Computed values

Q: What does r²SCAN give for In₃AlAs₄ (space group No. 156) (biaxially strained by +1.5% in the (0001) plane)?
A: The energy relative to the unstrained cell is 4.932 meV/atom and the mean in-plane stress, positive in tension is 1.903 GPa.

Q: What does rVV10 give for SnGe₃Se₃Te (space group No. 6) (-2.4% (001) biaxial strain, out-of-plane dimension fixed)?
A: The energy relative to the unstrained cell is 7.922 meV/atom and the mean in-plane stress, positive in tension is -2.023 GPa.

Q: What does PBEsol give for BeGaAlSe₄ (space group No. 82) (biaxially strained by -0.8% in the (001) plane)?
A: The energy relative to the unstrained cell is 0.680 meV/atom and the mean in-plane stress, positive in tension is -0.629 GPa.

Q: What does r²SCAN give for BaScGeF (space group No. 129) (+2% (110) biaxial strain, out-of-plane dimension fixed)?
A: The energy relative to the unstrained cell is 6.095 meV/atom and the mean in-plane stress, positive in tension is 1.844 GPa.